Calculated properties

Q: What does MACE-MPA-0+D3(BJ) (machine-learned potential) give for C8H8BrNO2 [P21, no. 4] (at 4 GPa)?
A: The lowest zone-centre optic mode frequency (negative when imaginary) is 18.64 1/cm.

Task: estimate the r2SCAN result for intermetallic Ta4IrZn3 [Pmmm, no. 47].
Answer: bulk modulus 195 GPa

Task: estimate the DD-r2SCANH result for the silver gold cadmium oxide Ag3AuCd2O8 [P-1, no. 2].
Answer: theoretical smallest direct gap 1.992 eV

Task: estimate the vdW-DF2 result for OCl2 [I41/amd, no. 141] (at 1 GPa).
Answer: theoretical Eg 0.40 eV

Task: estimate the PBEsol result for MgZnSSe [Pm] (-1.6% biaxial strain in the (001) plane).
Answer: longest Mg bond length in the first coordination shell 2.539 Å and (001) out-of-plane strain 1.422 %

Task: estimate the HSE06 result for intermetallic Au2CuSn [R3m, no. 160].
Answer: theoretical Eg 0.00 eV

Task: estimate the HSE06 result for PbGeSi3 [Imm2].
Answer: theoretical smallest direct gap 0.891 eV

Task: estimate the PBEsol result for intermetallic In2CoSn [P63/mmc, no. 194] (remark: doubtful).
Answer: net magnetization 0.16 μB/atom